DFT results

At the r²SCAN level, trigonal Ca<sub>3</sub>Al<sub>3</sub>Ge<sub>2</sub>NbO<sub>14</sub> in P321 (in the Ca<sub>3</sub>Al<sub>3</sub>Si<sub>2</sub>NbO<sub>14</sub> lattice) (remark: doubtful) shows an electron effective mass of 2.73 m_e.
At the SCAN+rVV10 level, Au2GaAsSe4 in I-4 shows an electron effective mass of 0.23 m_e.